Simulation summary

## perovskite LuLaO3
DFT (PBE) results
electron band mass: 2.27 m₀

## LiSe2O2Cl [No. 44], at the lattice parameters of LiS2O2Cl
PBE+D3(BJ) results
electron band mass: 1.20 m₀

## InS, two-dimensional (2D) nanosheet
SCAN results
electron band mass: 0.38 m₀

## NbAlPb2O6 [No. 123]
DFT (PBE) results
remark: doubtful
electron band mass: 0.42 m₀

## AlB4P5 [No. 8]
DFT (PBEsol) results
remark: doubtful
electron band mass: 0.37 m₀

## Zn2Hg2CdS5 [No. 44], -0.75% (010) biaxial strain
DFT (PBE) results
electron band mass: 0.08 m₀

## PbGeSi2O8 [C2]
r2SCAN meta-GGA results
electron band mass: 0.82 m₀

## Ti2HfSr3O9 [No. 123], at 8 GPa
DFT (PBE) results
electron band mass: 0.63 m₀

## GeSi11 [No. 5]
r2SCAN+rVV10 results
remark: doubtful
electron band mass: 0.26 m₀

## Zr3HfO8 [No. 115], +1.6% (001) biaxial strain
r2SCAN meta-GGA results
electron band mass: 0.86 m₀

## Al2BiScO6 [No. 155]
PW91 results
electron band mass: 0.48 m₀

## GaIn3P4 [No. 215]
PBE+D3(BJ)+SOC results
electron band mass: 0.05 m₀